GaSb by PBEsol (partly with r²SCAN force constants) (remark: the host's gap nearly or wholly closes in this functional) → highest phonon frequency 6.89 THz, direction-averaged slow transverse sound speed 2.16 km/s, direction-averaged fast transverse sound speed 2.46 km/s, direction-averaged longitudinal sound speed 4.11 km/s
zinc-blende InAs in F-43m by DFT (r2SCAN) (remark: the host's gap nearly or wholly closes in this functional) → highest phonon frequency 7.16 THz, direction-averaged slow transverse sound speed 2.17 km/s, direction-averaged fast transverse sound speed 2.51 km/s, direction-averaged longitudinal sound speed 4.23 km/s
InN by PBEsol (partly with r²SCAN force constants) (remark: the host's gap nearly or wholly closes in this functional) → highest phonon frequency 17.6 THz, direction-averaged slow transverse sound speed 2.62 km/s, direction-averaged fast transverse sound speed 2.79 km/s, direction-averaged longitudinal sound speed 5.54 km/s
rutile GeO2 in P42/mnm by DFT (r2SCAN) → highest phonon frequency 26.4 THz, direction-averaged slow transverse sound speed 4.49 km/s, direction-averaged fast transverse sound speed 5.64 km/s, direction-averaged longitudinal sound speed 9.10 km/s